First-principles data

- amorphous InZnO_x (In/Zn = 5/1), O atom (neighbours In at 2.06 Å (which has 6 O), In at 2.07 Å (6 O), In at 2.20 Å (6 O)), non-defective cell, melt-quench realization 3: r2SCAN ΔSCF (remark: not checked against measurements; a learned potential made the glass) core-electron binding energy shift ΔCEBE of O 1s from the O mean in the defect-free film -0.48 eV
- amorphous In-Ga-Zn oxide (In:Ga:Zn = 1:2:1), O atom (neighbours Ga at 1.79 Å (which has 4 O), Ga at 1.92 Å (4 O), In at 2.10 Å (6 O); 3.71 Å from the defect) at an O vacancy holding one H (charge -1; as H on metal; the missing O was bonded to 1 In and 2 Ga; nearest metals Ga at 1.9 Å, Ga at 1.9 Å, Zn at 3.0 Å, Ga at 3.1 Å and Ga at 3.2 Å): LAK ΔSCF on r2SCAN geometries (remark: not checked against measurements; a learned potential made the glass; it may ionize in a larger cell; metals trap two of the electrons, and in HSE06 such forms are almost never as stable as charge +1; includes a lasting rearrangement of the glass; without the cell's charged background, about 0.2 eV higher per unit of positive charge) core-electron binding energy shift ΔCEBE of O 1s from the O mean in the defect-free film -0.46 eV